{"formula": "thortveitite-type magnesium pyroarsenate", "case": "+2% [010] uniaxial strain", "xc": "PBEsol", "hole effective mass (harmonic mean over directions) [m_0]": 1.388, "median optical transition energy [eV]": 9.710, "E(ε) − E(0) [meV atom⁻¹]": 1.268, "axial stress under uniaxial loading (tensile positive) [GPa]": 1.853}
{"formula": "Zn2Mg2BeSeTe4", "sg": "Cm", "xc": "r2SCAN", "hole effective mass (harmonic mean over directions) [m_0]": 0.394}